Formula & System & Functional & Remark & Bader charge of the reacting C atom at the transition state [e] & Bader charge of the reacting H atom at the transition state [e] \\
\hline
bare Ru(0001) surface & reaction Hf(NMe2)4 → C8H23HfN4* + H* (by C-H scission; Hf(NMe2)4 = tetrakis(dimethylamido)hafnium) at a full inhibitor layer of bis(dimethylamino)dimethylsilane (bound by SiMe2(NMe2)2 → SiC6H17N2* + ½ H2; 1.9 per nm²), 1.57 nm² supercell & r2SCAN+rVV10 & the inhibitors move aside, over an unknown barrier & 0.29 & -0.11 \\
bare Cu(111) surface & reaction [CO2]H* + RuO4 → [CO2]ORuO2(OH)* at a full inhibitor layer of HCOOH (bound by HCOOH → CHO2* + ½ H2; 6.7 per nm²), 1.48 nm² supercell & r2SCAN+rVV10 & - & 1.67 & 0.43 \\
bare W(110) surface & reaction Hf(NMe2)4 → C8H23HfN4* + H* (by C-H scission; Hf(NMe2)4 = tetrakis(dimethylamido)hafnium) at a full inhibitor layer of ethanol (bound by EtOH → C2H5O* + ½ H2; 6.7 per nm²), 1.48 nm² supercell & r2SCAN+rVV10 & an unconfirmed saddle; the inhibitors move aside, over an unknown barrier & 0.47 & -0.31 \\